GGA-PBEsol predicts that tetragonal Pd₇Co₂Fe₃ (P4̄m2) has a mass density of 10.74 g/cm3, an average nearest-neighbor distance of 2.627 Å, a unit cell dimension a of 3.764 Å, a lattice parameter c of 11.25 Å and a mean Pd-site bond distance (CN = 12) of 2.664 Å.

GGA-PBEsol gives anticotunnite sodium monosulfide a mass density of 2.051 g/cm3, an average nearest-neighbor distance of 2.773 Å, a unit cell dimension a of 7.081 Å, a cell length b of 4.281 Å, a lattice parameter c of 8.338 Å and an average Na-site bond length (first coordination sphere) of 2.821 Å. Experiment gives Na2S (Fm-3m) a density of 1.856 g/cm³ (293 K).

GGA-PBE gives Zn4SSe2Te (Pm) a mass density of 4.980 g/cm3, an average nearest-neighbor distance of 2.445 Å, a unit cell dimension a of 6.693 Å, a cell length b of 4.085 Å, a lattice parameter c of 7.063 Å and a β (conventional cell) of 90.01 degrees.

GGA-PBE gives AgCuAl (I4mm) a mass density of 7.421 g/cm3, an average nearest-neighbor distance of 2.623 Å, a unit cell dimension a of 3.155 Å, a lattice parameter c of 8.917 Å and a mean Ag-site bond distance (CN = 12) of 2.833 Å.

GGA-PBEsol gives yuanjiangite (SnAu) a mass density of 11.63 g/cm3, an average nearest-neighbor distance of 2.815 Å, a unit cell dimension a of 4.336 Å and a mean Au-site bond distance (CN = 8) of 2.838 Å. Experiment gives it a density of 11.74 g/cm³ (δ, NiAs type) and a = 4.31, c = 5.51 Å (NiAs type).

GGA-PBE gives monoclinic Nb₅Ti (P2/m) a mass density of 7.894 g/cm3, an average nearest-neighbor distance of 2.819 Å, a unit cell dimension a of 2.844 Å, a cell length b of 4.626 Å, a lattice parameter c of 8.192 Å and a β (conventional cell) of 90.95 degrees.

GGA-PBEsol gives hcp Ni (P63/mmc) a mass density of 9.370 g/cm3, an average nearest-neighbor distance of 2.446 Å, a unit cell dimension a of 2.446 Å, a lattice parameter c of 4.014 Å and a minimum Ni–neighbor distance d_min of 2.446 Å. Experimentally, it has a = 2.5, c = 4.09 Å (hexagonal, condensed from nickel vapour). Experimentally, Ni (cubic, Fm-3m) has a density of 8.9 g/cm³ (293 K).

GGA-PBE predicts that orthorhombic ZnLiF₃ (Cmcm) has a mass density of 3.984 g/cm3, an average nearest-neighbor distance of 2.016 Å, a unit cell dimension a of 2.969 Å, a cell length b of 9.677 Å, a lattice parameter c of 7.504 Å and a mean Zn-site bond distance (CN = 6) of 2.069 Å.